Task: estimate the DFT-r2SCAN result for Cu2VO4 (space group I41/amd).
Answer: theoretical density 5.14 g/cc, energy relative to the most stable decomposition products -3 meV per atom, cohesion energy 5.00 eV/atom and density of states at the Fermi level 0.33 per eV per atom

Q: What does DFT-r2SCAN give for Cs<sub>2</sub>Rb<sub>6</sub>K<sub>6</sub>Si<sub>4</sub>Te<sub>3</sub>F<sub>24</sub> (space group R-3m, no. 166)?
A: The theoretical density is 3.19 g/cc, the energy relative to the most stable decomposition products is 11 meV per atom and the cohesion energy is 4.25 eV/atom.

Task: estimate the DFT-r2SCAN result for scandium titanium nitride (Sc<sub>4</sub>Ti<sub>4</sub>N<sub>7</sub>) (space group R3m, no. 160).
Answer: theoretical density 4.72 g/cc, energy relative to the most stable decomposition products 50 meV per atom, cohesion energy 6.50 eV/atom and density of states at the Fermi level 0.30 per eV per atom

Task: estimate the DFT-r2SCAN result for TbCu2Si2 (space group I4/mmm).
Answer: theoretical density 7.29 g/cc and density of states at the Fermi level 0.234 per eV per atom